Calculated properties

r²SCAN+rVV10//rev-vdW-DF2 gives the reaction Mo(C6H6)(CO)3* → Mo(CO)3* + C6H6* on Mo(110) precovered with 11.4 O per nm² (1.75 nm² cell) (remark: this method puts whole depositions too far uphill; the layer rearranges into a higher form than its reference, and a lower one may exist; the layer has a lower arrangement that the search missed) a surface reaction energy ΔE, each adsorbate in its own cell of 0.33 eV.